Compound  System  Method  Remark  ΔH_298 with respect to the isolated reactants [kJ/mol]
the reactant complex of the gas-phase oxidative addition Pt(CH3)2(CO) + CH3OH → PtH(CH3O)(CH3)2(CO)  singlet  r2SCAN-D4//ωB97X-D3(BJ)  not checked against measurements  -72.6
the reactant complex of the gas-phase protolysis IrF6 + H2O2 → Ir(OOH)F5 + HF  quartet  ωB97M-V//ωB97X-D3(BJ)  not checked against measurements; strong spin-orbit coupling is left out  -124.0
reactant complex of the gas-phase protolysis Ir(cod)Cp + HCl → Ir(cod)Cl + CpH  singlet; cod: 1,5-cyclooctadiene  PW6B95-D3(BJ)//ωB97X-D3(BJ)  not checked against measurements  -30.2
reactant complex of the gas-phase abstraction Mo((CH3)3CN)2(N(CH3)2)2 + H → Mo((CH3)3CN)2(CH3NCH2)(N(CH3)2) + H2  multiplicity: doublet  r2SCAN-D4//ωB97X-D3(BJ)  not checked against measurements  -6.8
reactant adduct in the vapor-phase protolysis step Mo(OH)Cl$_4$ + H$_2$O → Mo(OH)$_2$Cl$_3$ + HCl  multiplicity: doublet  ωB97M-V//ωB97X-D3(BJ)  not checked against measurements  -61.2
pre-reaction complex of the gas-phase protolysis TiBr$_4$ + CH$_3$C(O)OH → Ti(CH$_3$C(O)O)Br$_3$ + HBr  calculated as a singlet  ωB97M-V//ωB97X-D3(BJ)  not checked against measurements  -45.1
reactant adduct in the vapor-phase protolysis step Mo(NH$_2$)$_2$Cl$_2$ + NH$_3$ → Mo(NH$_2$)$_3$Cl + HCl  multiplicity = 3  ωB97M-V//ωB97X-D3(BJ)  not checked against measurements  -125.6
pre-reactive complex of the abstraction Ta(CH$_3$O)$_5$ + O → Ta(CH$_3$O)$_4$(HCHO) + OH in the gas phase  multiplicity = 3  PW6B95-D3(BJ)//ωB97X-D3(BJ)  not checked against measurements  -77.0
product complex of the gas-phase protolysis Ir(CH2CHCHCH2)Cp + CH3OH → Ir(CH2CHCHCH2)(CH3O) + CpH  calculated as a singlet  PBE0-D3(BJ)//ωB97X-D3(BJ)  not checked against measurements  79.2
Rh(CH$_3$)(CO)$_2$···Ga(CH$_3$)$_2$Cl product complex formed by gas-phase ligand exchange between RhCl(CO)$_2$ and Ga(CH$_3$)$_3$  calculated as a singlet  r2SCAN-D4//ωB97X-D3(BJ)  not checked against measurements  -154.3
product complex of the gas-phase ligand exchange MoOCl4 + Al(N(CH3)2)3 → MoO(N(CH3)2)Cl3 + Al(N(CH3)2)2Cl  calculated as a singlet  ωB97M-V//ωB97X-D3(BJ)  not checked against measurements  -100.5
the product complex of the gas-phase ligand exchange Ir(EtCp)(CO)2 + Al(CH3)3 → Ir(CH3)(CO)2 + Al(EtCp)(CH3)2  singlet  ωB97M-V//ωB97X-D3(BJ)  not checked against measurements  -3.8
intermediate of the gas-phase ligand exchange PtH(MeCp)(CH3)2 + AlH3 → PtH2(MeCp)(CH3) + AlH2(CH3)  in the singlet state, with the new bonds and those yet to be cleaved  ωB97M-V//ωB97X-D3(BJ)  not checked against measurements  -23.8
reactant adduct in the vapor-phase protolysis step Sn(CH$_3$O)$_2$Cl$_2$ + CH$_3$OH → Sn(CH$_3$O)$_3$Cl + HCl  calculated as a singlet  PW6B95-D3(BJ)//ωB97X-D3(BJ)  not checked against measurements  -52.6
the reactant complex of the gas-phase ligand exchange Mo(CH2CHCH2)Cp(CO)2 + Al(CH3)3 → Mo(CH3)Cp(CO)2 + Al(CH2CHCH2)(CH3)2  singlet  r2SCAN-D4//ωB97X-D3(BJ)  not checked against measurements  -25.6
reactant complex of the gas-phase ligand exchange Ru(Me-amd)2(CO)2 + SiH2I2 → Ru(Me-amd)I(CO)2 + SiH2IN(C(CH3)(NCH3))(CH3)  singlet; Me-amd: N,N'-dimethylacetamidinate  r2SCAN-D4//ωB97X-D3(BJ)  not checked against measurements  -35.1